Ni5Al3Si7 (space group C2) / BEEF-vdW / density ρ: 4.60 g/cc / total DOS at the Fermi energy: 0.20 per eV per atom
Sm6Cu16Al7 intermetallic (space group Cm) / DFT-r2SCAN / density ρ: 7.34 g/cc / signed distance to the hull of all other phases (positive above): 31 meV atom⁻¹ / total DOS at the Fermi energy: 0.49 per eV per atom